Computed values

crystal	symmetry	case	theory	remark	result
Bi2S3	-	sheet, +6% uniaxial strain along a shortest lattice vector, other dimensions held	PET-MAD-S 1.6 (machine-learned potential)	-	strain-induced change in total energy 19.77 meV atom⁻¹; uniaxial stress (tension positive) 3.668 N/m
YHfRu2	P4/mmm	-2.4% biaxial strain in the (001) plane	MACE-MPA-0 (machine-learned potential)	-	strain-induced change in total energy 22.28 meV atom⁻¹; mean in-plane stress (negative in compression) -8.194 GPa
NbP	I41md	+1.5% uniaxial strain along [001]	optB88-vdW	-	strain-induced change in total energy 2.393 meV atom⁻¹; uniaxial normal stress (compression negative) 2.879 GPa
PbCd2SSe2	P-3m1	+1.2% biaxial strain in the (0001) plane	PET-MAD-S 1.6 (machine-learned potential)	-	strain-induced change in total energy 2.042 meV atom⁻¹; mean in-plane stress (negative in compression) 1.138 GPa
ordered Na0.5Li0.5Sn2As2	P2/m	+1.6% biaxial strain in the (001) plane, other dimensions held	PET-OMAD-S (machine-learned potential)	-	strain-induced change in total energy 4.052 meV atom⁻¹; mean in-plane stress (negative in compression) 1.618 GPa
cubic BN	-	-2.4% biaxial strain in the (001) plane, other dimensions held	PBE	-	strain-induced change in total energy 21.52 meV atom⁻¹; mean in-plane stress (negative in compression) -25.09 GPa
AlH3	R-3c	+2% uniaxial strain along [0001]	PET-OMAD-S (machine-learned potential)	-	strain-induced change in total energy 0.784 meV atom⁻¹; uniaxial normal stress (compression negative) 1.706 GPa
Co2NiCu	Pmm2	-1.2% biaxial strain in the (001) plane	MACE-MPA-0 (machine-learned potential)	-	strain-induced change in total energy 3.221 meV atom⁻¹; mean in-plane stress (negative in compression) -3.957 GPa
rutile GeO2	P42/mnm	-2% biaxial strain in the (001) plane	CHGNet 0.3.0 (machine-learned potential)	-	strain-induced change in total energy 8.093 meV atom⁻¹; mean in-plane stress (negative in compression) -6.475 GPa
L10 CuNi	P4/mmm	+3% uniaxial strain along [100]	PBE	-	strain-induced change in total energy 4.777 meV atom⁻¹; uniaxial normal stress (compression negative) 3.754 GPa
ferroelectric orthorhombic HfO2	-	-2.4% uniaxial strain along [010], other dimensions held	PBE	-	strain-induced change in total energy 8.599 meV atom⁻¹; uniaxial normal stress (compression negative) -9.580 GPa
HfGe2SiO8	Pmmm	+1.5% uniaxial strain along [001], other dimensions held	PBEsol	doubtful	strain-induced change in total energy 3.187 meV atom⁻¹
half-Heusler ZrCoBi	-	+0.75% uniaxial strain along [110]	PET-OMAD-S (machine-learned potential)	-	strain-induced change in total energy 0.556 meV atom⁻¹; uniaxial normal stress (compression negative) 1.185 GPa
ordered Ga0.75Al0.25As	Pm	+1% biaxial strain in the (001) plane	PBEsol	-	strain-induced change in total energy 2.244 meV atom⁻¹; mean in-plane stress (negative in compression) 1.576 GPa
NbWO4	Cmmm	-1.6% uniaxial strain along [100]	PBE	-	strain-induced change in total energy 5.301 meV atom⁻¹; uniaxial normal stress (compression negative) -9.044 GPa
NbVO4	Pmn21	+2.25% uniaxial strain along [010]	PET-OMat-S (machine-learned potential)	-	strain-induced change in total energy 2.276 meV atom⁻¹; uniaxial normal stress (compression negative) 2.855 GPa